InAlGa2P3Sb (space group Pm) / BLYP (remark: doubtful: it includes the strain energy of another functional's geometry) / energy of mixing from InGa3P3Sb and InAl3P3Sb in the Pm structure -9.695 meV/atom